At the HSE06 on r²SCAN geometries level, an O atom (bonded to 3 Ga at 1.81 to 1.97 Å) in amorphous Ga2O3 (defect-free, quenched sample 4) (remark: such values missed their lab check; a learned potential made the glass) shows a ¹⁷O QCC (C_Q) of 5.73 MHz.
According to r²SCAN molecular dynamics, the O recoil in magnesium oxide (MgO) [Fm-3m] (E_PKA = 20.6 eV, one run, T = 0 K, 184 atoms, CN = 6 (Mg), initial velocity ≈3° off [110] and 44° off the PKA→bonded neighbor vector, impact parameter b = 0.2 Å to O 3.0 Å ahead) has an excess potential energy over the defect-free crystal at t = 27.66 fs of 14.64 eV, an excess potential energy over the defect-free crystal at t = 43.52 fs of 16.04 eV, an excess potential energy over the defect-free crystal at t = 62.27 fs of 15.86 eV, an excess potential energy over the defect-free crystal at t = 92.27 fs of 14.76 eV, an excess potential energy over the defect-free crystal at t = 139.59 fs of 14.82 eV and an excess potential energy over the defect-free crystal at t = 208.84 fs of 13.37 eV.